Simulation summary

clean (110) surface of tungsten, reaction [C4H9S]* + Mo(cht)(CO)3 → [C4H9S]Mo(cht)(CO)2* + CO (Mo(cht)(CO)3 = tricarbonyl(cycloheptatriene)molybdenum) at a full inhibitor layer of butanethiol (bound by BuSH → C4H9S* + ½ H2; 6.1 per nm²), 1.48 nm² cell, gas at 10 Pa
functional: transition-state theory on r2SCAN+rVV10
remark: not checked against measurements; from a constrained structure, not a true saddle; its electronic state is in doubt; with estimated vibrations
log10 of the first-order pre-exponential factor for reaction of the adsorbed species in s⁻¹ at 250 °C: 9.4
log10 of the forward rate constant from the adsorbed state (s⁻¹) at 250 °C: -64.0

amorphous HfO2 surface bearing 6.7 OH groups per nm², reaction Hf(NO3)4 → Hf(NO3)3* + NO3* at a full inhibitor layer of (dimethylamino)trimethylsilane (bound by SiMe3(NMe2) + H* → SiC3H9* + C2H7N; 2.5 per nm²), 1.19 nm² cell
functional: optB88-vdW//r2SCAN+rVV10
remark: not checked against measurements; one patch of a glass that a learned potential made
E(adsorbed products) − E(separated reactants): -0.98 eV

clean (111) surface of copper, (1-ethyl-1,4-cyclohexadiene)(ethylbenzene)ruthenium adsorbed on a full inhibitor layer of aniline (bound by aniline → C6H6N* + ½ H2; 5.4 per nm²), 1.48 nm² cell, gas at 10 Pa
functional: transition-state theory on rev-vdW-DF2//r2SCAN+rVV10
remark: not checked against measurements; with estimated vibrations
log10(equilibrium coverage) of the molecularly adsorbed species at 250 °C, as a fraction of sites and with reactions neglected: -10.0

amorphous SiO2 surface bearing 4.1 OH groups per nm², reaction O-H* + MoO2Cl2 → O-MoO2Cl* + HCl at a full inhibitor layer of octylphosphonic acid (bound by OctPO3H2 + OH* → PC8H18O3* + H2O; 4.1 per nm²), less one molecule per cell,, 1.45 nm² cell
functional: r2SCAN+rVV10
remark: not checked against measurements; one patch of a glass that a learned potential made; the reference layer relaxed to a lower form; the slab has a lower form; the top may be a constrained point on the way into the layer
ΔE_TS (vs. separated reactants): -0.25 eV

clean (100) surface of TiN, reaction [C8H17O3P]H* + MoCl5 → [C8H17O3P]MoCl4* + HCl at a full inhibitor layer of octylphosphonic acid (bound by OctPO3H2 → PC8H18O3* + ½ H2; 5.0 per nm²), 1.78 nm² cell, gas at 10 Pa
functional: transition-state theory on optB88-vdW//r2SCAN+rVV10
remark: not checked against measurements; a higher saddle may lie on the way; the adsorbed precursor is ionized, so this holds only at about one per cell; with estimated vibrations
log10 of the net rate per site in s⁻¹ at 250 °C, for this reaction in the absence of competing ones: -8.1
log10 of the net rate per site in s⁻¹ at 400 °C, for this reaction in the absence of competing ones: -6.8
log10 of the net rate per site in s⁻¹ at 550 °C, for this reaction in the absence of competing ones: -6.0

clean (0001) surface of ruthenium, reaction Ru(dmpd)2 → C14H21Ru* + H* (by C-H scission; Ru(dmpd)2 = bis(2,4-dimethylpentadienyl)ruthenium) at a full inhibitor layer of (dimethylamino)trimethylsilane (bound by SiMe3(NMe2) → SiC5H14N* + ½ H2; 1.9 per nm²), 1.57 nm² cell, gas at 10 Pa
functional: transition-state theory on optB88-vdW//r2SCAN+rVV10
remark: not checked against measurements; an unconfirmed saddle; the inhibitors move aside, over an unknown barrier; with estimated vibrations
activation energy of the reaction from the adsorbed state, from the local Arrhenius slope at 250 °C: 1.30 eV
log10 of the forward rate constant from the adsorbed state (s⁻¹) at 250 °C: -0.1

amorphous MoO3 with 4.1 OH per nm² (a model of molybdenum's native oxide), H2 adsorbed on a full inhibitor layer of acetic acid (bound by AcOH + OH* → C2H3O2* + H2O; 4.1 per nm²), 1.46 nm² cell, gas at 10 Pa
functional: transition-state theory on rev-vdW-DF2//r2SCAN+rVV10
remark: r2SCAN+rVV10 missed its lab check on layers' densities and losses; one patch of a glass that a learned potential made; the reference surface relaxed to a lower form
log10(equilibrium coverage) of the molecularly adsorbed species at 250 °C, as a fraction of sites and with reactions neglected: -7.7